Compound  Space group  Theory  Result
PtCu2Ag3 intermetallic  Cm  r²SCAN  Cu–neighbour distance averaged over the 12 closest atoms 2.724 Å; Ag–neighbour distance averaged over the 12 closest atoms 2.809 Å
LiCu3AgZn4 intermetallic  Imm2  r²SCAN  Cu–neighbour distance averaged over the 12 closest atoms 2.645 Å
CoCu2Pd6 intermetallic  Immm  PBEsol  Cu–neighbour distance averaged over the 12 closest atoms 2.675 Å